{"formula": "dissociation of adsorbed W(CH3)6 into adsorbed W(CH3)5 and CH3 on the Si-terminated (112) surface of tetragonal WSi2 carrying 6.4 Cl atoms per nm²", "case": "1.24 nm² cell", "xc": "harmonic transition-state theory on rev-vdW-DF2", "remark": "this method missed its lab check on clean surfaces' barriers; the layer has a lower arrangement that the search missed; the surface itself rearranges; the layer rearranges into a higher form than its reference, and a lower one may exist; may include a further rebuilding of the surface; any barrier to entering the layer is left out; no saddle, as the path falls straight to the products; may be too fast, as any rise to the separated fragments isn't counted; further bonds break past the saddle", "log10 of the probability of reaction per impinging gas molecule at 300 °C, provided the layer does not block it": -2.0}
{"formula": "the reaction ZrBr4* + AlH3* → AlH3Br* + ZrBr3* on Al-terminated D023-ZrAl3(110)", "xc": "harmonic transition-state theory on rev-vdW-DF2", "remark": "this method missed its lab check on barriers; the barrier may be too low, as DFT didn't follow the whole path; a much lower path may exist", "log10 of the forward rate constant in s⁻¹ at 200 °C, per site at unit coverages": -2.8, "log10 of the forward rate constant in s⁻¹ at 300 °C, per site at unit coverages": -0.1, "log10 of the forward rate constant in s⁻¹ at 400 °C, per site at unit coverages": 1.8, "log10(k_rev/s⁻¹) at 300 °C, per site at unit coverages": 5.3}